DFT results

We ran r2SCAN with a full core hole on an O atom (neighbours Ga at 1.86 Å (which has 4 O), Ga at 1.90 Å (4 O), Ga at 2.00 Å (5 O)) in non-crystalline InGaZnO4 (defect-free, quenched sample 4, 1 eV broadening, energy scale calibrated to ZnO's measured peak) (remark: not checked against measurements; a learned potential made the glass) and found that its O K-edge absorption cross section at the 1st of 2 peaks is 1.19 Mb and its O K-edge XAS intensity at the top of peak 2 of 2 (as a cross section) is 0.88 Mb.